Computed values

Q: What does rev-vdW-DF2 give for an ordered monolayer of the alkyne C8H6 (R-C≡CH → RCC* + ½ H2, R = phenyl) on adsorbate-free Mo(110) surface (4.09 molecules/nm², 2 per cell) (remark: this kind of calculation missed its lab check; such changes were mostly too negative)?
A: The work function shift ΔΦ on coating is -0.78 eV.

Q: What does optB88-vdW//r2SCAN+rVV10 give for the reaction MoOCl4 → MoOCl3* + Cl* on Cu₂O(100) with 5.6 bridging OH/nm² (model of native copper oxide) (1.43 nm² periodic slab model) (remark: r2SCAN+rVV10 missed its lab check on barriers; a spin crossing wasn't calculated)?
A: The energy of the transition state with respect to the separated reactants is -1.77 eV.

Task: estimate the CCSD(T)//ωB97X-D3(BJ) result for the gas-phase dissociation HfHF3 → HfHF2 + F (remark: not checked against measurements).
Answer: bond dissociation energy at 0 K 7.15 eV

Task: estimate the HSE06 on r2SCAN geometries result for an O atom (bonded to 2 In, 1 Ga and 1 Zn; 3.10 Å from the defect) at an O vacancy holding one H (charge +1; as H on metal; the missing O was bonded to 2 In, 1 Ga and 1 Zn; nearest metals In at 2.1 Å, In at 2.3 Å, Ga at 2.3 Å, Zn at 3.0 Å and Zn at 3.4 Å) in a-InGaZnO (In:Ga:Zn = 2:1:3) (remark: such values missed their lab check; a learned potential made the glass).
Answer: ¹⁷O NMR quadrupolar coupling parameter C_Q -1.76 MHz

Task: estimate the harmonic transition-state theory on r2SCAN+rVV10//rev-vdW-DF2 result for the dissociation of adsorbed CH₃NH₂ into adsorbed CH₃ and NH₂ on the Si-terminated C54 TiSi₂(111) surface (remark: the same calculation in rev-vdW-DF2 missed its lab check on barriers).
Answer: log10 of the rate constant of the forward reaction in s⁻¹ at 200 °C -6.5, log10 of the rate constant of the forward reaction in s⁻¹ at 300 °C -2.9, log10 of the rate constant of the forward reaction in s⁻¹ at 400 °C -0.5, log10 of the reverse rate coefficient in s⁻¹ per surface site at 300 °C, for unit coverages of the reacting species -10.8 and log10 of the reaction probability per incident gas molecule at 300 °C -12.4

Q: What does r2SCAN on r2SCAN+rVV10 geometries give for a (010)-oriented freestanding β-Ga₂O₃ (C2/m) film 10 cation layers thick (H₂O adsorbed on both surfaces at 10 per 69 Å² each, indexed to lattice parameters 12.2, 3.0 and 5.8 Å) (remark: not checked against measurements; some molecules are loosely bound and turn easily; sensitive to the arrangement of H)?
A: The vacuum-level difference ΔE_vac between the two sides (absolute value) is 0.00 eV.

Q: What does r2SCAN meta-GGA give for Mo-for-Si substitution at the (110) twin boundary of MnP-structure NiSi (with 1.47 solute atoms per square nanometre)?
A: The nearest-neighbour Mo–Si spacing (minimum) is 2.38 angstrom, the nearest-neighbour Mo–Ni spacing (minimum) is 2.46 angstrom, the Bader charge on the molybdenum solute is 0.59 e and the change in grain boundary normal expansion with respect to the clean boundary is 0.06 angstrom.

Q: What does r2SCAN meta-GGA give for wz-ZnO:Na,Ga with 4.17% Na and 4.17% Ga as percentages of all cation sites (zero external stress, random alloy modelled by one Zn₄₄Na₂Ga₂O₄₈ SQS) (remark: not checked against measurements)?
A: The electromechanical coupling factor kt² is 8.0 %.

Task: estimate the DD-RSH-CAM result for a carbon substitutional on aluminum (C(Al)) in Al₇BN₈ (Cm) (alloy with ordered site occupancy, 4b crystallographic site with 4 adjacent nitrogen atoms, 1.90 Å away on average) (remark: this method missed its lab check).
Answer: (+1/-1) transition level above the valence band 4.00 eV and (+1/-1) transition level below the conduction band 1.91 eV

Q: What does HSE06 on r2SCAN geometries give for an O atom (neighbours Ga at 1.82 Å (which has 4 O), In at 2.10 Å (6 O), In at 2.21 Å (6 O); 2.4 Å from the defect) at interstitial H (charge -1; as H on metal; nearest metals In at 1.8 Å, In at 2.0 Å, Ga at 2.4 Å, In at 2.9 Å and In at 3.5 Å) in amorphous indium-gallium oxide (3:1 In:Ga) (remark: such values missed their lab check; a learned potential made the glass; usually not the lowest form at this charge; includes a lasting rearrangement of the glass)?
A: The ¹⁷O NMR quadrupolar coupling parameter C_Q is 5.64 MHz and the electric field gradient asymmetry parameter is 0.49.

Q: What does HSE06 on r2SCAN geometries give for ZnO (P63mc) at a doping level of 2.6×10²¹ cm⁻³ (6.25% substitution of Zn by In) (periodic neutral impurities, r2SCAN lattice of the undoped host, spin-orbit coupling neglected) (remark: this method missed its lab check)?
A: The electron conductivity effective mass is 0.548 m_e and the unscreened Drude plasma energy is 2.58 eV.

Q: What does r2SCAN+rVV10 give for rock-salt-structured MgO with Mg-site Be substitution (2 in 16 f.u.) (+2% biaxially strained (111) film, modeled by one quasi-random P1 supercell) (remark: not checked against measurements)?
A: The O contribution to the valence band maximum is 0.97, the O contribution to the conduction band minimum is 0.50, the Mg contribution to the conduction band minimum is 0.40 and the Be contribution to the conduction band minimum is 0.09.